Crystal & Symmetry & Functional & Mass per unit volume [g/cm³] & Mean NN distance [angstrom] & a [angstrom] & Lattice constant c [angstrom] & Mean interatomic distance between germanium and its 9 nearest neighbouring atoms [angstrom] & Mean interatomic distance between tin and its 9 nearest neighbouring atoms [angstrom] \\
\hline
Mg$_3$PdAl$_3$SnGe & P$\bar{6}$ & r²SCAN & 4.455 & 2.666 & 6.929 & 4.049 & 2.796 & 2.936 \\